First-principles data

[r2SCAN meta-GGA] ordered In₀.₇₅Ga₀.₂₅As₀.₇₅Sb₀.₂₅ [Pm, no. 6], +1.5% uniaxial strain along [001]: maximum first-shell bond length around antimony = 2.775 Å, mean ε_trans = -0.398 %
[r2SCAN+D3(BJ)] stibnite (Sb₂S₃), +3% biaxial strain in the (001) plane: maximum first-shell bond length around antimony = 2.868 Å, relative change in the (001) interplanar spacing = -2.278 %